First-principles data

Task: estimate the WC result for the (11-20) surface of Ga2NAs in R3m (7.2 Å film).
Answer: calculated Eg (direct) 0.661 eV

Task: estimate the DFT-PBEsol result for a MgZrRh(001) slab in Pnma, no. 62 (4.1 Å film).
Answer: vacuum work function 2.9 eV

Task: estimate the r2SCAN+rVV10 result for a 2D form of ZrSnTe2S2.
Answer: vacuum work function 5.6 eV

Task: estimate the r2SCAN+SOC result for Y6SiTe3Se2 in C2/m, no. 12.
Answer: near-Fermi-level density of states (DOS, window half-width ≈ 0.4 eV) 0.393 states/eV per atom

Q: What does optB88-vdW give for Y3Al3In2N8 in P2/m?
A: The hole eff. mass (directional harmonic avg.) is 0.673 m0.

Q: What does DFT-PBEsol give for a slab model of the (010) surface of BaSr2Ga2Si2 (about 12 Å thick (on the ordered crystal's own axes), with Ca for the outermost Ba)?
A: The vacuum work function is 3.4 eV.

Q: What does DFT-r2SCAN give for CoRh3Cu4Al8 in Imm2, no. 44?
A: The E_form is -0.7 eV per atom.

Q: What does vdW-DF give for a LaIrAl2(11-20) slab in R3m, no. 160 (10.9 Å film) (remark: doubtful: it includes the strain energy of another functional's geometry)?
A: The surface energy is 1.2 J m-2.